Simulation summary

Formula & Symmetry & Theory & Result \\
\hline
magnesium indium gallium oxide (Mg3InGaO6) & No. 160 & DFT-r2SCAN & electron mass (in the ab plane) 0.32 m_e; electron mass (along c) 0.36 m_e \\
BaEuAg2Te2F2 & No. 99 & DFT-r2SCAN & electron mass (in the ab plane) 0.25 m_e; electron mass (along c) 0.37 m_e \\
C12H8MnN10 & P-1 & r2SCAN+rVV10 & electron mass (along c) 2.8 m_e; electron mass (normal to the bc plane) 8.6 m_e; electron mass (normal to the ac plane) 31 m_e \\
Na2PtBr4 & I4/mmm & r2SCAN+rVV10 & electron mass (in the ab plane) 0.45 m_e; electron mass (along c) 6.0 m_e \\
CaV2O4 & P1 & r2SCAN+U & electron mass (at 3° from [1−10]) 32 m_e \\
TlCrTeO6 & No. 163 & DFT-r2SCAN & electron mass (in the ab plane) 0.33 m_e; electron mass (along c) 0.29 m_e \\
chromium vanadium sulfide (CrV4S8) & No. 194 & DFT-r2SCAN & electron mass (in the ab plane) 4.6 m_e; electron mass (along c) 3.0 m_e \\
CsPdTc2O8 & C2/m & DFT-r2SCAN & electron mass (along a) 1.4 m_e; electron mass (along b) 2.1 m_e; electron mass (normal to the ab plane) 10 m_e \\
cesium thallium titanium bromide (CsTl2TiBr6) & No. 12 & r2SCAN+U+rVV10 & electron mass (at 3° from the normal to the bc plane) 10 m_e; electron mass (at 3° from c) 16 m_e; electron mass (along b) 24 m_e \\
KNa2AgO2 & Pnnm & DFT-r2SCAN & electron mass (along b) 0.86 m_e; electron mass (along c) 1.1 m_e; electron mass (along a) 1.2 m_e \\
C18H16N14O2Zn & No. 2 & r2SCAN+rVV10 & electron mass (at 18° from [011]) 1.1 m_e; electron mass (at 2° from a) 5.8 m_e; electron mass (at 18° from [01−1]) 43 m_e \\
Ba2TiO3(TeO3) & No. 146 & DFT-r2SCAN & electron mass (in the ab plane) 1.8 m_e; electron mass (along c) 1.9 m_e \\
ScSe2 & C2/m & DFT-r2SCAN & electron mass (at 8° from a) 0.44 m_e; electron mass (along b) 1.3 m_e; electron mass (at 8° from the normal to the ab plane) 1.6 m_e \\
KBe2(BO3)F2 & R32 & DFT-r2SCAN & electron mass (in the ab plane) 0.64 m_e; electron mass (along c) 0.51 m_e \\
Sr2AsH & No. 14 & r2SCAN+rVV10 & electron mass (along [101]) 0.56 m_e; electron mass (along b) 1.3 m_e; electron mass (along [10−1]) 2.4 m_e \\
NaCaLaH6 & P3 & DFT-r2SCAN & electron mass (in the ab plane) 1.6 m_e; electron mass (along c) 0.85 m_e \\
BaSrYNbO6 & No. 2 & DFT-r2SCAN & electron mass (at 3° from [110]) 0.62 m_e; electron mass (at 2° from c) 0.79 m_e; electron mass (along [1−10]) 3.7 m_e \\
InSb3Se6 & No. 11 & r2SCAN+rVV10 & electron mass (along b) 0.16 m_e; electron mass (at 5° from c) 0.17 m_e; electron mass (at 5° from the normal to the bc plane) 3.8 m_e \\
sodium aluminum hydride (NaAlH2) & No. 6 & DFT-r2SCAN & electron mass (at 11° from the normal to the bc plane) 0.38 m_e; electron mass (along b) 0.58 m_e; electron mass (at 11° from c) 0.86 m_e \\
plutonium tantalum oxide (PuTa3O10) & No. 70 & DFT-r2SCAN & electron mass (along c) 4.3 m_e; electron mass (along a) 19 m_e \\
C14H28N2O6 & No. 2 & r2SCAN+rVV10 & electron mass (at 16° from [10−1]) 18 m_e; electron mass (at 18° from b) 25 m_e \\
sodium chromium fluoride (Na3Cr4F12) & No. 148 & r2SCAN+U & electron mass (in the ab plane) 3.6 m_e; electron mass (along c) 3.8 m_e \\
BaHo4Si5O17 & No. 11 & DFT-r2SCAN & electron mass (at 7° from [101]) 0.46 m_e; electron mass (across that direction) 0.49 m_e \\
strontium lanthanum nickel oxide (SrLa3Ni2O8) & No. 38 & r2SCAN+U & electron mass (along b) 0.82 m_e; electron mass (along a) 1.7 m_e; electron mass (along c) 11 m_e \\